At the r²SCAN level, hexagonal Be3Ga2Si6O18 (P6/mcc, no. 192) (face: (1 0 2)) shows a surface energy of the lowest termination of (102) of 1.14 J/m².